DFT results

With rev-vdW-DF2//r2SCAN+rVV10, we obtain for the reaction Cl* + SiH3* → SiH3Cl (ligand's removal by a reducing agent's fragment; following SiH3Cl → SiH3* + Cl*; the grafted Si is bonded to three Mo of the surface) on clean Mo(110) (1.12 nm² cell) (remark: not checked against measurements) a reaction energy to the separated products of 3.53 eV.

Calculations on the reaction HfCl4 → HfCl3* + Cl* at a full inhibitor layer of trichloro(propyl)silane (bound by Si(nPr)Cl3 → SiC3H7* + 3 Cl*; 1.3 per nm²) on bare W(110) (1.48 nm² cell) with optB88-vdW//r2SCAN+rVV10 (remark: not checked against measurements; the inhibitors move aside, over an unknown barrier) yield a reaction energy from the separated reactants to the adsorbed products of -1.95 eV.

Calculations on conversion of the ring species cyclo[C(CH3)CH2CH2CH2CH2]* to cyclo[C(CH3)CH2CH2CH2CH]* with release of H* onto Rh(111) with RPBE//rev-vdW-DF2 (remark: not checked against measurements) yield a reaction energy at infinite separation of the adsorbed species of -0.45 eV.

Calculations on the reaction O-GaMe2* + NH2 → O-GaMe(CH2)* + NH3 (hydrogen abstraction by a radical; following O-H* + GaMe3 → O-GaMe2* + CH4; the grafted Ga is bonded to one O and one OH of the surface) on α-cristobalite SiO2(101) at a hydroxyl coverage of 4.9 nm⁻² (one OH per silanol Si) (1.63 nm² cell) with r2SCAN+rVV10 (remark: not checked against measurements) yield a reaction energy after byproduct desorption, relative to the separated reactants of -0.30 eV, a ΔE (separated reactants → adsorbed products, before desorption) of -0.97 eV and a desorption energy of the gas-phase product of 0.67 eV.

With RPBE//rev-vdW-DF2, we obtain for N2H4* dissociation to NH2NH* and H* on the Ru(0001) surface with 1.9 preadsorbed EtCp ligands per nm² (1.59 nm² cell) (remark: not checked against measurements) a reaction energy at infinite separation of the adsorbed species of -0.98 eV.

Calculations on AlHBr* → AlBr* + H* on Al/Sc-terminated Al3Sc(111) with optB88-vdW//rev-vdW-DF2 (remark: this method puts whole depositions too far uphill) yield a reaction energy at infinite separation of the adsorbed species of -0.10 eV.

With RPBE//rev-vdW-DF2, we obtain for the reaction H2O* + Cl* → HCl* + OH* on Ir(111) (remark: not checked against measurements) a reaction energy at infinite separation of the adsorbed species of 1.33 eV.

Calculations on the reaction Cl* + BuSH → SBu* + HCl (BuSH = butanethiol) on Si(100)-(2×1), with one Cl on each dimer atom (1.18 nm² cell) with optB88-vdW//r2SCAN+rVV10 (remark: not checked against measurements) yield a reaction energy from the separated reactants to the adsorbed products of 0.01 eV, a net reaction energy with reactants and products at infinite separation of 0.01 eV and a desorption energy of the gaseous by-product of 0.01 eV.